DFT results

PBEsol+DMFT gives tetragonal Ni₃P₂ (P4̄m2, #115) (+1% uniaxial strain along [100]) a long-time d-shell moment in the paramagnet (maximum over sites) of 0.068 μB, a largest equal-time local magnetic moment of any d shell of 1.020 μB and a quasiparticle mass enhancement factor m*/mb of 1.217.

PBEsol+DMFT predicts that hexagonal IrCo₅ (P6̄2m, #189) (+3.6% shear strain between [1-100] and [0001]) has a long-time d-shell moment in the paramagnet (maximum over sites) of 0.638 μB, a largest equal-time local magnetic moment of any d shell of 1.595 μB and a quasiparticle mass enhancement factor m*/mb of 1.846.